DFT results

At the PBEsol+DMFT level, NbGe<sub>2</sub> (I4/mmm) shows a max. long-lived d moment (PM state) of 0.060 Bohr magnetons, a maximum equal-time d-shell moment of 1.732 Bohr magnetons and a quasiparticle mass enhancement of 1.073.
According to PET-OMat-S (machine-learned potential), Ag<sub>2</sub>CdSiS<sub>2</sub>Se<sub>2</sub> (C2) has a Hill shear modulus of 15.65 GPa, a polycrystalline Young's modulus (Hill) of 42.56 GPa, a Poisson's ratio (Voigt–Reuss–Hill average) of 0.359, a longitudinal sound velocity v<sub>l</sub> (polycrystalline) of 3.817 km/s, a speed of sound (shear waves, polycrystal) of 1.788 km/s and a Θ<sub>D</sub> (elastic) of 206.3 K.